Computed values

At the HSE06-D3(BJ)//r2SCAN+rVV10 level, the etch step CH2F2(g) → CH2F (on 1 As) + F (on 1 In) (CH2F2 breaking its C-F bond) on bare InAs(110) (1.57 nm² cell) (remark: its k-points omit Γ, so the gap may be too wide) shows a computed pre-reaction bandgap of the thin slab with surface states of 1.99 eV, an E$_{HOMO}$ − E$_{vac}$ of the slab before reaction of -5.54 eV, an E$_{LUMO}$ − E$_{vac}$ of the slab before reaction of -3.55 eV, a computed thin-slab band gap including surface states at the transition state of 2.01 eV and a computed electronic band gap of the product-adsorbed thin slab, with surface states included of 2.01 eV.

According to HSE06, indium at a substitutional site next to selenium at a substitutional site in Si (ground-state structure at each charge state q) has an algebraically smallest eigenvalue of P$_{ij}$, the elastic dipole tensor, in the +1 charge state with E$_{F}$ at the valence-band edge (positive if the crystal expands) of 9.0 eV, a P$_{2}$ (principal elastic dipole components ordered P$_{1}$ ≤ P$_{2}$ ≤ P$_{3}$, positive = expansive), q = +1, E$_{F}$ = E$_{VBM}$ of 10.2 eV and a largest elastic dipole eigenvalue at charge +1, Fermi energy at the valence-band maximum (positive if the lattice expands) of 10.2 eV.

According to HSE06, a substitutional copper impurity at the titanium site in rutile TiO$_{2}$ (P4$_{2}$/mnm, tetragonal) (total magnetic moment 2 μB for q = -1 and 1 μB for q = -2) (remark: depends on the cell's size; such barriers missed their lab check, and real ones can be far lower) has an electron capture barrier from Marcus theory (initial charge state -1) of 0.85 eV.

According to DD-PBE0 on HSE06 geometries, a substitutional boron impurity at the gallium site next to a substitutional manganese impurity at the gallium site in GaN (charge +2, spin 1, about Cs symmetry, nucleus: Ga with 4 N at 1.93 to 2.02 Å, 3.2 Å from the atom with the most spin, mean of 2 alike) (remark: the isotropic part lacks core polarization) has a Fermi contact term for ⁶⁹Ga of 19.3 MHz and a b(⁶⁹Ga) (axial hf term, A∥ = a + 2b) of 1.61 MHz.

At the r²SCAN level, an In atom (bonded to 5 O; 3.85 Å from the defect) at an O vacancy (charge +2; the missing O was bonded to 4 In; nearest metals In at 2.3 Å, In at 2.4 Å, In at 2.5 Å, In at 2.6 Å and Ga at 3.5 Å) in amorphous multicomponent oxide with In, Ga and Zn cations in a mole ratio of 3:1:2 (remark: not checked against measurements; a learned potential made the glass; without the cell's charged background, about 0.2 eV higher per unit of positive charge; with the core hole its sign may differ) shows an initial-state In 1s core-level binding energy shift relative to the In average in the defect-free film of 0.39 eV and an In 1s BE shift (initial state only, same atom, defective minus pristine) of 0.39 eV.

According to LDA on PBEsol geometries, the amorphous phase of PtAl$_{2}$ (melt-quench model) (remark: a learned potential made the glass) has a DOS at E$_{F}$ of 0.28 states/(eV atom) and an energy above the Fm-3m crystal of 0.173 eV/atom.

According to binary-encounter-Bethe (BEB) theory on G0W0 levels//ωB97X-D3(BJ), gaseous pyrazole (remark: not checked against measurements) has a total electron ionization cross section at 70 eV of 10.9 Å², a total electron ionization cross section at 100 eV of 10.7 Å², a total electron ionization cross section at 200 eV of 8.64 Å², a total electron ionization cross section at 500 eV of 5.13 Å² and a total electron ionization cross section at 1000 eV of 3.12 Å².

According to PBEsol on HSE06 geometries, a silicon-on-hafnium antisite next to a silicon-on-hafnium antisite in hafnon (HfSiO$_{4}$) (charge +3, spin 3/2, about C1 symmetry, nucleus: Si with 4 O at 1.60 to 1.67 Å, part of the defect, 4.03 Å from the atom with the most spin) has an integrated spin magnetization in the atom's Voronoi volume of 0.000 electrons.

At the LAK with a full core hole on r2SCAN geometries level, an O atom (neighbours Ga at 1.84 Å (which has 4 O), Ga at 1.87 Å (4 O), Ga at 1.88 Å (5 O); 1.93 Å from the defect) at an O vacancy (charge +2; the missing O was bonded to 3 Ga; nearest metals Ga at 2.0 Å, Ga at 2.1 Å, Ga at 2.7 Å, Ga at 2.9 Å and Ga at 3.3 Å) in Ga-Zn-O in the amorphous phase (Ga:Zn at. ratio 5:1) (smeared by 1 eV, energy axis anchored to the peak position measured for ZnO) (remark: not checked against measurements; a learned potential made the glass; includes a lasting rearrangement of the glass) shows an oxygen K-edge photoabsorption cross section at peak 1 of 3 of 0.97 Mb, a σ$_{peak}$ (O K-edge, 2nd of 3 peaks) of 1.17 Mb and an O K-edge absorption cross section at the 3rd of 3 peaks of 0.34 Mb.

According to rev-vdW-DF2, the reaction RuF5* → RuF4* + F* on Al-terminated RuAl(100) precovered with 5.6 CH3 per nm² (1.07 nm² cell) (remark: this method missed its lab check on clean surfaces' barriers; the layer rearranges into a higher form than its reference, and a lower one may exist; any barrier to entering the layer is left out) has a transition-state energy relative to the gas-phase reactant of -6.79 eV.

At the HSE06 level, near-interface Al_Ga plus F in an a-HfO$_{2}$/a-InGaZnO$_{4}$ stack (at a depth of 6.4 Å in amorphous InGaZnO$_{4}$ from interface 1) (remark: one site in one model) shows a total spin magnetic moment (q = -1) of 0.00 μB.

At the r2SCAN+rVV10//rev-vdW-DF2 level, AlHI* → AlH* + I* on Al/Cu-terminated θ-CuAl$_{2}$(101) (remark: this method puts whole depositions too far uphill) shows a ΔE$_{r}$ (each adsorbed species calculated separately) of -0.24 eV.

According to r²SCAN, C on O's site next to Y on Hf's site in HfZrO4 (Pc) (an ordered alloy, in its lowest form at each charge) (remark: the pair may not be bound; its two charges lie on unlike sites or axes; not checked against measurements) has a (-/2-) level relative to the valence band maximum of 2.56 eV, a rate of change with pressure of E$_{T}$ − E$_{V}$ for the (-1/-2) level of 18 meV/GPa and a pressure dependence of the (-1/-2) level depth below E$_{C}$, d(E$_{C}$ − E$_{T}$)/dP of -5 meV/GPa.

According to LAK on r2SCAN geometries, an O atom (bonded to 1 Ga and 3 Zn; to 1 In, 1 Ga and 2 Zn without the defect; 1.94 Å from the defect) at an O vacancy with two H 3.6 and 3.9 Å away (charge +2; as one H on metal and a hydroxyl; the missing O was bonded to 1 In and 3 Zn; the metals nearest to the vacant site are Zn at 1.7 Å, Zn at 2.2 Å, Zn at 2.2 Å, In at 2.5 Å and Zn at 3.0 Å) in amorphous In-Ga-Zn oxide (In:Ga:Zn = 2:1:3) (remark: such values missed their lab check; a learned potential made the glass) has a nuclear quadrupole coupling constant C_Q of ¹⁷O of 2.12 MHz.

According to PW6B95-D3(BJ)//ωB97X-D3(BJ), the gas-phase abstraction Ru(EtCp)2 + F → Ru(cyclo[C(CH2CH2)CHCHCHCH])(EtCp) + HF (remark: the same calculation in ωB97M-V missed its lab check on transition metals' reaction enthalpies) has a ΔH$_{rxn}$ at 298 K of -141.0 kJ mol⁻¹.

At the RPBE on r2SCAN geometries level, vacancy-mediated tin diffusion in ZrC (Fm-3m, cubic) (replacing carbon, with a carbon-site vacancy as its partner) (remark: the same calculation in r2SCAN missed its lab check) shows an extrinsic diffusion activation energy (fixed vacancy concentration) of 2.71 eV.

According to HSE06 on r2SCAN geometries, a Ga atom (bonded to 4 O; 3.60 Å from the defect) at interstitial H (charge -1; as H on metal; nearest metals Ga at 1.8 Å, In at 2.0 Å, In at 2.1 Å, Ga at 3.0 Å and Ga at 3.6 Å) in amorphous In-Ga oxide (In:Ga = 1:2) (remark: such values missed their lab check; a learned potential made the glass; usually not the lowest form at this charge) has a NQCC C_Q for Ga-71 of -17.8 MHz.

At the r²SCAN level, an O atom (bonded to 2 Ga and 1 Zn; to 1 Ga and 3 Zn without the defect; 2.83 Å from the defect) at interstitial H (charge -1; as H on metal; nearest metals Ga at 1.5 Å, Ga at 2.7 Å, Ga at 2.8 Å, Ga at 3.2 Å and Zn at 3.3 Å) in amorphous InGaZnO4 of low density (5.53 g/cm³) (remark: such values missed their lab check; a learned potential made the glass; usually not the lowest form at this charge; includes a lasting rearrangement of the glass) shows a nuclear quadrupole coupling constant C_Q of ¹⁷O of 3.18 MHz and a η$_{Q}$ of 0.37.

At the r2SCAN+rVV10 level, Mg_2/(2×2)-O/Ru(0001) (θ_O = 0.25 ML, O at hcp sites) (lowest-energy geometry found, no chemical reaction with the support) (remark: this method missed its lab check; rests on an intact structure that is metastable against reacting with the surface; the slab's magnetism may be an artefact) shows an energy released per atom when isolated adatoms aggregate into the cluster (positive if exothermic) of 0.06 eV, a dissociation energy for loss of one atom as an isolated adatom of 0.12 eV, a formation energy per atom relative to the bulk metal of -0.76 eV and a binding energy per atom relative to free atoms (positive = bound) of 2.57 eV.

At the HSE06 level, Be on Al's site next to Sc on Al's site in wurtzite AlN (P63mc) (charge +1, spin 1, about C1 symmetry, nucleus: N with 1 Be at 1.71 Å, 2 Al at 1.94 to 1.97 Å and 1 Sc at 2.14 Å, 3.23 Å from the atom with the most spin) shows a local p-channel spin population (PAW-sphere projection) of 0.458 electrons.

At the r²SCAN level, an In atom (neighbours O at 2.10, 2.15, 2.16 and 2.23 Å; H at 1.86 Å; nearest metal Zn at 3.10 Å; 1.86 Å from the defect) at an O vacancy holding one H (charge 0; as H on metal; the missing O was bonded to 3 In; nearest metals In at 2.1 Å, In at 2.1 Å, In at 2.2 Å, In at 3.1 Å and Zn at 3.5 Å) in amorphous In-Zn oxide (In:Zn = 5:1) (remark: not checked against measurements; a learned potential made the glass; the structure isn't a minimum in HSE06; it may ionize in a larger cell; this method's Ga and In couplings were 30 to 70% too small in two measured radicals; the isotropic part lacks core polarization; this form is never the stable one in HSE06) shows a ¹¹⁵In hyperfine tensor average (A$_{xx}$ + A$_{yy}$ + A$_{zz}$)/3 of 236 MHz, a ¹¹⁵In A-tensor principal value (smallest by absolute value) of 225 MHz, a second-strongest principal hyperfine coupling to the indium-115 nucleus of 225 MHz and a largest-magnitude eigenvalue of the In-115 hyperfine matrix of 257 MHz.

At the r²SCAN level, an In atom (with a share of the trapped electrons; neighbours O at 2.16, 2.19 and 2.40 Å; H at 2.00 Å; nearest metal In at 2.84 Å; 1.63 Å from the defect) at an O vacancy holding one H (charge -1; as H on metal; the missing O was bonded to 3 In and 1 Zn; nearest metals In at 1.6 Å, In at 2.0 Å, Zn at 2.3 Å, In at 2.7 Å and In at 3.6 Å) in In-Zn-O in the amorphous phase (In:Zn at. ratio 1:3) (remark: a learned potential made the glass; it may ionize in a larger cell; metals trap two of the electrons, and in HSE06 such forms are almost never as stable as charge +1) shows an increase in s-electron count within the atomic sphere relative to the same atom without the defect of 0.12.

According to HSE06, the Ni adatom on freestanding 1L-MoS$_{2}$ (2H, biaxial strain ε = +4%) (remark: such sites, shapes and spins missed their lab check) has a vertical distance of Ni above the outermost atomic plane, charge 0 of 0.94 Å and a net Bader charge of Ni in the 0 charge state of 0.33 e.

According to HSE06, one H sitting in an O vacancy of amorphous In-Hf oxide having In:Hf = 5:1 (average over sites) (remark: a learned potential made the glass; not checked against measurements) has a vacancy-filling energy per H relative to H$_{2}$ gas, with charge 0 empty and +1 filled and the Fermi energy at the conduction-band minimum (negative if favorable) of -0.25 eV and a vacancy-filling energy per H relative to H$_{2}$ gas, with charge +2 empty and +1 filled and the Fermi energy at the conduction-band minimum (negative if favorable) of -0.12 eV.